First-principles data

corundum (Al$_{2}$O$_{3}$), diffusion of interstitial Ru, path: the lowest for long-range travel within one plane, charge +1 / r²SCAN (remark: a rival form or path lies close; the supercell may bias an open shell's anisotropy; not checked against measurements) / slope of the migration barrier with tensile biaxial strain in the (001) plane: 8 meV/% / slope of the migration barrier with tensile strain under uniaxial stress along [100] (minimum over orientations): -56 meV/% / slope of the migration barrier with tensile strain under uniaxial stress along [100] (maximum over orientations): 47 meV/%
4H-SiC, diffusion of interstitial Co, path: the lowest for long-range travel within one plane, charge +1 / PBEsol (remark: the supercell may bias an open shell's anisotropy; not checked against measurements) / slope of the migration barrier with tensile biaxial strain in the (001) plane: -112 meV/% / slope of the migration barrier with tensile strain under uniaxial stress along [100] (minimum over orientations): -77 meV/% / slope of the migration barrier with tensile strain under uniaxial stress along [100] (maximum over orientations): -2 meV/%
rocksalt MgO, diffusion of interstitial B, path: the lowest for long-range travel, charge -1 / r²SCAN (remark: the supercell may bias an open shell's anisotropy; not checked against measurements) / slope of the migration barrier with tensile biaxial strain in the (001) plane (minimum over orientations): -207 meV/% / slope of the migration barrier with tensile biaxial strain in the (001) plane (maximum over orientations): 52 meV/% / slope of the migration barrier with tensile strain under uniaxial stress along [110] (minimum over orientations): -171 meV/% / slope of the migration barrier with tensile strain under uniaxial stress along [110] (maximum over orientations): 32 meV/%
low quartz (SiO$_{2}$), diffusion of interstitial Pd, path: the lowest for long-range travel along one line, charge +1 / PBEsol (remark: a rival form or path lies close; the supercell may bias an open shell's anisotropy; not checked against measurements) / slope of the migration barrier with tensile biaxial strain in the (001) plane: -24 meV/% / slope of the migration barrier with tensile strain under uniaxial stress along [100] (minimum over orientations): -27 meV/% / slope of the migration barrier with tensile strain under uniaxial stress along [100] (maximum over orientations): 5 meV/%
o-HfO$_{2}$ in Pca2$_{1}$, orthorhombic, diffusion of interstitial Fe, path: the lowest for long-range travel along one line, charge 0 / r²SCAN (remark: the supercell may bias an open shell's anisotropy; not checked against measurements) / slope of the migration barrier with tensile biaxial strain in the (001) plane: -71 meV/% / slope of the migration barrier with tensile strain under uniaxial stress along [100]: -55 meV/%
wurtzite BeO, migration of the Cu$_{Be}$–V$_{Be}$ pair, path: the lowest for long-range travel within one plane, charge -2 / HSE06 (remark: a rival form or path lies close; the supercell may bias an open shell's anisotropy; not checked against measurements) / slope of the migration barrier with tensile biaxial strain in the (001) plane: -67 meV/% / slope of the migration barrier with tensile strain under uniaxial stress along [100] (minimum over orientations): -82 meV/% / slope of the migration barrier with tensile strain under uniaxial stress along [100] (maximum over orientations): 47 meV/%
rutile SnO2 in P42/mnm, Co migration by the interstitial mechanism, path: the lowest for long-range travel along one line, charge +2 / PBEsol (remark: the supercell may bias an open shell's anisotropy; not checked against measurements) / slope of the migration barrier with tensile biaxial strain in the (001) plane: -14 meV/% / slope of the migration barrier with tensile strain under uniaxial stress along [100]: -3 meV/%
c-In$_{2}$O$_{3}$, diffusion of interstitial Fe, path: the lowest for long-range travel, charge +2 / r²SCAN (remark: a rival form or path lies close; the supercell may bias an open shell's anisotropy; not checked against measurements) / slope of the migration barrier with tensile biaxial strain in the (001) plane (minimum over orientations): -61 meV/% / slope of the migration barrier with tensile biaxial strain in the (001) plane (maximum over orientations): -28 meV/% / slope of the migration barrier with tensile strain under uniaxial stress along [110] (minimum over orientations): -47 meV/% / slope of the migration barrier with tensile strain under uniaxial stress along [110] (maximum over orientations): 6 meV/%
β-Si$_{3}$N$_{4}$, diffusion of interstitial Fe, path: the lowest for long-range travel along one line, charge +1 / HSE06 (remark: the supercell may bias an open shell's anisotropy; not checked against measurements) / slope of the migration barrier with tensile biaxial strain in the (001) plane: -44 meV/% / slope of the migration barrier with tensile strain under uniaxial stress along [100] (minimum over orientations): -45 meV/% / slope of the migration barrier with tensile strain under uniaxial stress along [100] (maximum over orientations): 13 meV/%
wurtzite AlN in P63mc, Fe migration by the vacancy mechanism, path: the lowest for long-range travel within one plane, on Al's site, paired with a vacancy of Al, charge -3 / PBEsol (remark: a rival form or path lies close; the supercell may bias an open shell's anisotropy; not checked against measurements) / slope of the migration barrier with tensile biaxial strain in the (001) plane: 162 meV/% / slope of the migration barrier with tensile strain under uniaxial stress along [100] (minimum over orientations): 12 meV/% / slope of the migration barrier with tensile strain under uniaxial stress along [100] (maximum over orientations): 145 meV/%
hexagonal La2O3 in P-3m1, Co migration by the interstitial mechanism, path: the lowest for long-range travel within one plane, charge 0 / PBEsol (remark: a rival form or path lies close; the supercell may bias an open shell's anisotropy; not checked against measurements) / slope of the migration barrier with tensile biaxial strain in the (001) plane: 147 meV/% / slope of the migration barrier with tensile strain under uniaxial stress along [100] (minimum over orientations): 5 meV/% / slope of the migration barrier with tensile strain under uniaxial stress along [100] (maximum over orientations): 68 meV/%
β-Ga$_{2}$O$_{3}$, diffusion of interstitial Mn, path: the lowest for long-range travel along one line, charge +3 / PBEsol (remark: a rival form or path lies close; the supercell may bias an open shell's anisotropy; not checked against measurements) / slope of the migration barrier with tensile biaxial strain in the (001) plane: -11 meV/% / slope of the migration barrier with tensile strain under uniaxial stress along [100]: 11 meV/%